Calculated properties

Crystal, Case, Method, ⁶⁹Ga quadrupolar coupling constant CQ [MHz], N↑ − N↓ in the atom's Voronoi cell [electrons]
GaN, "Pt_Ga defect, charge 0, spin 3/2, about C3v symmetry, nucleus: Ga with 4 N at 1.94 to 1.95 Å, 3.22 Å from the atom with the most spin, mean of 3 alike", DD-PBE0 on HSE06 geometries, 4.61, 0.007